Computed values

compound; system; method; remark; result
(Zn, Ti)-codoped w-GaN with Zn on 16.7% and Ti on 16.7% of cation sites; stress-free, one quasi-random Ga32Zn8Ti8N48 cell; r2SCAN; not checked against measurements; kt^2 2.1 %
F/Ru(0001) with 5.3 F atoms nm⁻² adsorbed on the originally clean surface; reaction F(g) → F(surface), 0.76 nm² cell; r2SCAN+rVV10; this method missed its lab check; average ΔE of reaction over the coverage range from zero to the present coverage -4.19 eV